CsAgCl2 (Cmcm, no. 63) was studied in DFT-LDA, where its calculated smallest direct gap equals 2.489 eV.